Computed values

TiWAl10 (P312) | r2SCAN | heat of formation -0.20 eV per atom
Tl₃AsO₄ (thallium(I) arsenate) (P-43n, no. 218) | PBEsol | heat of formation -0.96 eV per atom
CuAl₃As₂S₂ (P-4m2, no. 115) | r2SCAN | heat of formation -0.77 eV per atom
C30H36Br2N2S4 (P-1) | LDA (remark: doubtful: it relaxed to a cell whose proportions differ from the given one's by over 8%) | heat of formation -0.12 eV per atom
SrMg₅P₄ (P-3m1, no. 164) | optB86b-vdW (remark: doubtful: it includes the strain energy of another functional's geometry) | heat of formation -0.87 eV per atom
Ta₂Nb₃Au (Cmmm, no. 65) | MACE-MPA-0 (machine-learned potential) | heat of formation -0.03 eV per atom
InNbF₅ (Imma, no. 74) | SCAN+rVV10 (remark: doubtful: it includes the strain energy of another functional's geometry) | heat of formation -2.79 eV per atom
SrRh₂Si₂ (I4/mmm, no. 139) | r2SCAN | heat of formation -0.98 eV per atom
Fe₃Co₃Ni₂ (Fmmm, no. 69) | SevenNet-l3i5 (machine-learned potential) | heat of formation -0.07 eV per atom
KHgCl3 (Pm-3m) | SCAN (remark: doubtful: it includes the strain energy of another functional's geometry) | heat of formation -1.33 eV per atom; vs lab value: KHgCl3 (phase not stated): formation enthalpy -671.1 kJ/mol
Zr₈Ir₅RhNi₂ (Cm, no. 8) | HSE06 (remark: doubtful: it includes the strain energy of another functional's geometry) | heat of formation -0.89 eV per atom
HfSi₃C₄ (Amm2, no. 38) | revTPSS (remark: doubtful: it includes the strain energy of another functional's geometry) | heat of formation -0.13 eV per atom